Computed values

| Crystal | Space group | Theory | Remark | Cell parameter along the c axis [Å] | avg. NN distance at the Y site (5 neighbors) [Å] |
|---|---|---|---|---|---|
| yttrium tantalate | No. 31 | DFT-PBEsol | doubtful | 9.967 | 2.185 |